Simulation summary

Compound & Symmetry & Method & Calculated energy gap [eV] \\
\hline
Mg$_{2}$AuGa$_{8}$ & P4/mmm & DFT (r2SCAN) & 0.00 \\
ScBC & P6$_{3}$/mmc & DFT (r2SCAN) & 0.00 \\
ZnBeS$_{2}$ & I-42d & r2SCAN+rVV10 & 3.50 \\
YOI & P4/nmm & hybrid DFT (HSE06) & 4.43 \\
Hf2Ta2C2AsP & Pm & DFT (r2SCAN) & 0.00 \\
Fe$_{3}$N & I4$_{1}$/amd & DFT (r2SCAN) & 0.00 \\
ZnP2N4 & I-4 & hybrid DFT (HSE06) & 5.03 \\
CaTi2SnO6 & R3 & DFT (r2SCAN) & 1.69 \\
Cs$_{3}$NiO$_{3}$ & P-1 & r2SCAN+U & 1.58 \\
Sc$_{11}$Nb$_{3}$O$_{24}$ & P1 & hybrid DFT (HSE06) & 4.80 \\
AgZnSi$_{3}$AsP$_{4}$ & P1 & hybrid DFT (HSE06) & 1.72 \\
InGeAsS & P3m1 & hybrid DFT (HSE06) & 1.14 \\